Computed values

Within harmonic transition-state theory on rev-vdW-DF2, the reaction Ru(CH2CHCHCH2)(CO)3* → Ru(CO)3* + CH2CHCHCH2* on Ru(0001) precovered with 7.5 NH per nm² (1.59 nm² cell) (remark: this method missed its lab check on clean surfaces' barriers; a ligand is bound by another atom than usual; the layer has a lower arrangement that the search missed; no saddle, and the path may rise further; may be too fast, as any rise to the separated fragments isn't counted) is found to have a log10(kf/s⁻¹) at 200 °C of 3.2, a log10(kf/s⁻¹) at 300 °C of 5.4 and a log10(kf/s⁻¹) at 400 °C of 6.9.

the ALD surface step MoO2F2* + B* → MoO2F* + BF* on Mo(110) with 23.2 nm⁻² of preadsorbed B (1.12 nm² of surface per periodic cell) was studied in harmonic transition-state theory on r2SCAN+rVV10//rev-vdW-DF2 (remark: the same calculation in rev-vdW-DF2 missed its lab check on clean surfaces' barriers; may be too fast, as any rise to the separated fragments isn't counted), where its log10 k_fwd (s⁻¹ per site, unit coverages) at 200 °C equals 0.2, its log10 k_fwd (s⁻¹ per site, unit coverages) at 300 °C equals 2.4 and its log10 k_fwd (s⁻¹ per site, unit coverages) at 400 °C equals 3.9.

Within harmonic transition-state theory on r2SCAN+rVV10//rev-vdW-DF2, the reaction Rh(cod)(Cp)* → Rh(cyclo[CCH2CH2CHCHCH2CH2CH])(Cp)* + H* on Rh(211) precovered with 1.1 (Cp) per nm² (1.78 nm² cell, cod: 1,5-cyclooctadiene) (remark: the same calculation in rev-vdW-DF2 missed its lab check on clean surfaces' barriers; an adsorbate's ring lies on the surface, and has nearly left its metal; the slab's lower magnetic state isn't used; may be too fast, as any rise to the separated fragments isn't counted) is found to have a log10(kf/s⁻¹) at 200 °C of 6.1, a log10(kf/s⁻¹) at 300 °C of 7.3 and a log10(kf/s⁻¹) at 400 °C of 8.1.

the reaction NH3* → NH2* + H* on Ir(111) precovered with 1.9 (Cp) per nm² (1.61 nm² cell) was studied in harmonic transition-state theory on RPBE//rev-vdW-DF2 (remark: the layer has a lower arrangement that the search missed), where its log10(kf/s⁻¹) at 200 °C equals 1.9, its log10(kf/s⁻¹) at 300 °C equals 3.7 and its log10(kf/s⁻¹) at 400 °C equals 5.1.